NbTaNa2O6 (R3) | SevenNet-0 (machine-learned potential) | bulk modulus B 111 GPa